Computed values

substitutional P on Si site 4 (5 Ti and 3 Si neighbors) in the film of the amorphous Ti0.50Si0.50/Si contact (sample 14) by r2SCAN (VASP, relaxed) -> segregation energy E_seg from the bulk -0.877 eV, change in electron Schottky barrier height 0.0223 eV, excess volume introduced by the dopant -0.194 Å³
Se for Si in plane 5 (site 2, with 3 Ge and 1 Si as neighbours) at a contact of amorphous Ti0.33(Si,Ge)0.67 on Si0.5Ge0.5, sample 4 by r2SCAN (VASP, relaxed) -> segregation energy E_seg from the bulk -0.279 eV, change in electron Schottky barrier height -0.484 eV, excess volume introduced by the dopant 7.34 Å³
sample 2 of the contact of amorphous Ti0.33Si0.67 on silicon with Si replaced by Se at plane 1, site 1 (4 Si neighbours) by HSE06 with spin–orbit coupling -> segregation energy E_seg from the bulk -1.64 eV, change in electron Schottky barrier height -0.467 eV
sample 10 of the contact of amorphous Ti0.50Si0.50 on silicon with Si replaced by B at plane 3, site 1 (4 Si neighbours) by r2SCAN (VASP, relaxed) -> segregation energy E_seg from the bulk -0.553 eV, change in electron Schottky barrier height 0.591 eV, excess volume introduced by the dopant -11.4 Å³
Ga_Ge at the a-Ti0.33(Si,Ge)0.67/Si0.5Ge0.5 contact (plane 5, site 3, 1 Ge + 3 Si neighbours, sample 4) by r2SCAN (VASP, relaxed) -> segregation energy E_seg from the bulk -0.283 eV, change in electron Schottky barrier height 0.949 eV, excess volume introduced by the dopant 0.202 Å³
sample 9 of the contact of amorphous Ti0.50Si0.50 on silicon with Si replaced by In at plane 3, site 2 (4 Si neighbours) by r2SCAN (VASP, relaxed, spin orbit: False) -> segregation energy E_seg from the bulk -1.28 eV, change in electron Schottky barrier height 0.247 eV, excess volume introduced by the dopant 4.94 Å³
As for Ge in the film (site 3, with 1 Ti and 3 Ge as neighbours) at a contact of amorphous Ti0.50(Si,Ge)0.50 on Si0.5Ge0.5, sample 11 by r2SCAN (VASP, relaxed) -> segregation energy E_seg from the bulk -1.24 eV, change in electron Schottky barrier height -0.0276 eV, excess volume introduced by the dopant 4.18 Å³
S in a void of the film (site 1, with 1 Ti, 3 Ge and 3 Si as neighbours) at a contact of amorphous Ti0.50(Si,Ge)0.50 on Si0.5Ge0.5, wide sample 3 by HSE06 with spin–orbit coupling -> segregation energy E_seg from the bulk -2.37 eV, change in electron Schottky barrier height -0.0702 eV
substitutional C on Si site 2 (3 Ti and 2 Si neighbors) in the film of the amorphous Ti0.33Si0.67/Si contact (sample 3) by r2SCAN (VASP, relaxed) -> segregation energy E_seg from the bulk -1.02 eV, change in electron Schottky barrier height -0.0357 eV, excess volume introduced by the dopant -2.94 Å³
sample 3 of the contact of amorphous Pt0.50Si0.50 on silicon with Si replaced by As at plane 5, site 1 (4 Si neighbours) by r2SCAN (VASP, relaxed, k points: 6, spin orbit: False) -> segregation energy E_seg from the bulk -0.622 eV, change in electron Schottky barrier height -1.22 eV, excess volume introduced by the dopant 2.46 Å³
In substituting for Si in atomic plane 3 of the interface between amorphous Ti0.50(Si,Ge)0.50 and Si0.5Ge0.5 (site 1, coordinated by 2 Ge and 2 Si, sample 3) by r2SCAN (VASP, relaxed) -> segregation energy E_seg from the bulk -0.692 eV, change in electron Schottky barrier height 0.0801 eV, excess volume introduced by the dopant 3.89 Å³
substitutional Sb on Si site 4 (5 Ti and 3 Si neighbors) in the film of the amorphous Ti0.50Si0.50/Si contact (sample 14) by r2SCAN (VASP, relaxed) -> segregation energy E_seg from the bulk 0.196 eV, change in electron Schottky barrier height 0.00136 eV, excess volume introduced by the dopant 7.12 Å³